Calculated properties

## Ag2In5 (C2/m)
PBEsol results
B0: 55 GPa

## fcc tin(001) slab, 9.5 Å film
r2SCAN results
mean distance to the closest neighbouring atom: 3.234 Å
separation of the film's two opposite outermost atomic planes: 6.898 Å
shortest interatomic distance: 3.234 Å

## CsCl-type IrAl(110) slab, 4.2 Å film
PBE results
density of electronic states g(E) within roughly 0.2 eV on either side of the Fermi level: 0.747 states/eV per atom

## AlBNP (P3m1), Ge atom occupying an Al lattice site, 1 in 9
PBEsol results
remark: doubtful
M_tot per cell: 0.113 μB
highest spin magnetic moment among all atomic sites: 0.013 μB

## SnPbSTe(010) slab (Cm), 8.8 Å film
HSE06 results
theoretical band gap Eg: 1.47 eV

## HfSnS4 (Imma)
PBEsol results
mh* (harmonic average over directions): 0.322 m_e

## ThSbTe (P4/nmm)
PBEsol results
density of electronic states g(E) within roughly 0.2 eV on either side of the Fermi level: 0.497 states/eV per atom

## Ge3Si (P3m1), In substituting for Ge (site 2 of 6), 1 in 24
rVV10 results
theoretical HOMO-LUMO gap: 0.000 eV

## SnPbSi4Ge6(010) slab (Cm), 6.1 Å film
PBE results
theoretical band gap Eg: 0.00 eV

## Cd4SSe2Te (P3m1), neutral missing Cd atom (next to 3 S and 1 Se), 32-atom cell
HSEsol results
remark: doubtful: the moment doesn't fit the electron count, so bands are partly filled on this k-mesh
theoretical largest Eg near the Fermi energy: 1.219 eV
theoretical HOMO-LUMO gap: 0.000 eV
M_tot per cell: 1 μB
highest spin magnetic moment among all atomic sites: 0.170 μB

## BaHfS3 (barium hafnium sulfide) (P3m1), (11-20) facet, 6.7 Å film
PBE0@PBE results
theoretical band gap Eg: 3.71 eV

## L10 NiZn, neutral missing Zn atom, 32-atom cell
PBEsol results
density of electronic states g(E) within roughly 0.4 eV on either side of the Fermi level: 0.407 states/eV per atom

## TaNb3N4 (P-6m2), C atom occupying a N lattice site (next to 3 Nb and 3 Ta), 1 in 16
SevenNet-0 (machine-learned potential) results
substitution energy E_sub: 0.35 eV

## IrCuAl4(100) slab (I422), 6.1 Å film
PET-OMat-S (machine-learned potential) results
γ_surf: 1.41 J m⁻²

## Hf2ZrCN (R3m), O atom occupying a N lattice site, 1 in 7
SevenNet-l3i5 (machine-learned potential) results
substitution energy E_sub: -1.44 eV

## PtNiCuAl3 (R3m), Ge atom occupying a Ni lattice site, 1 in 4
r2SCAN results
density of electronic states g(E) within roughly 0.4 eV on either side of the Fermi level: 0.414 states/eV per atom

## HfTi3 (Imm2)
r2SCAN results
density of electronic states g(E) within roughly 0.2 eV on either side of the Fermi level: 0.906 states/eV per atom
mean magnitude of the group velocity on the Fermi surface: 3.065 10⁵ m/s

## GeSb2Se2Te2 (R3m)
LDA results
theoretical band gap Eg: 0.21 eV

## orthorhombic zinc germanium nitride(100) slab, 11.0 Å film
HSE06@PBE results
electron affinity: 4.22 eV

## Li3PS2Se2 (Fmm2), neutral antisite S on the Se sublattice, 32-atom cell, from the pure elements
r2SCAN results
remark: doubtful: it includes the strain energy of another functional's geometry
formation enthalpy: -0.36 eV

## TaAsCl (R3m), sheet, 2 layers
r2SCAN results
remark: doubtful
electron work function: 5.16 eV

## CaGa2 (P63/mmc), neutral C interstitial, 24-atom cell
PBE+D3(BJ) results
density of electronic states g(E) within roughly 0.4 eV on either side of the Fermi level: 0.308 states/eV per atom

## Ag6InSn (P4/mmm), neutral missing Ag atom (next to 8 Ag and 4 In), 32-atom cell, from the pure elements
RPBE results
remark: doubtful: it includes the strain energy of another functional's geometry
formation enthalpy: 0.54 eV

## Se (P3121), neutral Se vacancy, 27-atom cell
PBE+D3 results
remark: doubtful: the moment doesn't fit the electron count, so bands are partly filled on this k-mesh
theoretical HOMO-LUMO gap: 0.000 eV

## A15 Nb3Pb
PET-OMat-S (machine-learned potential) results
largest normal-mode wavenumber at the simulation cell's Brillouin-zone center: 167.6 1/cm

## CrCl3 (chromium trichloride) (P3212)
rev-vdW-DF2 results
a-axis lattice constant: 5.941 Å
unit-cell edge length c: 18.48 Å
experiment: a = 6, c = 17.3 Å (hexagonal CrCl3 type)

## Ga6Al12P3Si2As13 (P3), far pair
LDA results
closest separation of the Si atom pair: 7.557 Å

## wurtzite cadmium(II) oxide(10-10) slab (P63mc), 9.3 Å film
LDA results
theoretical band gap Eg: 0.31 eV
experiment: bulk CdO (phase not stated): band gap 0.84 eV (100 K, indirect, thermoreflectance)

## rock salt lead(II) telluride(001) slab (Fm-3m), 6.4 Å film
PBEsol results
ionization potential: 4.48 eV
experiment: PbTe (Fm-3m): ionisation energy 5 eV (photoemission threshold)

## SnBi(001) slab (Cmce), 6.5 Å film
PBE results
remark: doubtful
density of electronic states g(E) within roughly 0.2 eV on either side of the Fermi level: 0.360 states/eV per atom

## Mn2Sb (dimanganese antimonide) (P4/nmm), (100) facet, 3.9 Å film
PBEsol results
remark: not the ground state
mean distance to the closest neighbouring atom: 2.642 Å
separation of the film's two opposite outermost atomic planes: 2.882 Å
shortest interatomic distance: 2.622 Å

## HfTa3Se5O3 (Pmm2)
PBE results
remark: doubtful: it includes the strain energy of another functional's geometry
formation energy from the elements: -1.41 eV/atom